gas-phase reaction GaBr3 + H2O → GaBr2(OH) + HBr by r2SCAN-D4//ωB97M-V (remark: not checked against measurements; the saddle lies below the separated products; the barrier from the reactants' complex may be much higher) => single-step enthalpy of the transition state relative to separated reactants at 298 K 27.4 kJ/mol
gas-phase ligand exchange Pt(MeCp)(CH3)3 + SiH2Cl2 → Pt(MeCp)(CH3)2Cl + SiH2ClCH3 by ωB97M-V//ωB97X-D3(BJ) (remark: not checked against measurements; part of the path wasn't followed, so the barrier may be higher) => enthalpy barrier at 298 K with respect to the free reactants on the singlet potential energy surface 155.2 kJ/mol
gas-phase ligand exchange SiH3N(CH3)2 + Zn(C2H5)2 → SiH3CH2CH3 + Zn(N(CH3)2)(C2H5) by PBE0-D3(BJ)//ωB97X-D3(BJ) (remark: not checked against measurements) => enthalpy barrier at 298 K with respect to the free reactants on the singlet potential energy surface 58.2 kJ/mol
gas-phase reaction Mo(MeCp)(CO)2(NO) + H2 → MoH(CO)2(NO) + MeCpH by ωB97M-V//PBE0-D3(BJ) (remark: not checked against measurements; the saddle lies below the separated products; oxidative addition wasn't searched) => single-step enthalpy of the transition state relative to separated reactants at 298 K 245.8 kJ/mol, ΔG‡ (298 K, 1 bar), one step, relative to separated reactants 277 kJ/mol, ΔG‡ (500 K, 1 bar), one step, relative to separated reactants 301 kJ/mol, ΔG‡ (700 K, 1 bar), one step, relative to separated reactants 325 kJ/mol